Compound; Space group; Theory; m* of holes parallel to the (001) plane [m0]; Effective mass of holes in the c direction [m0]
TbOAt; P4/nmm; r²SCAN+rVV10; 0.39; 3.3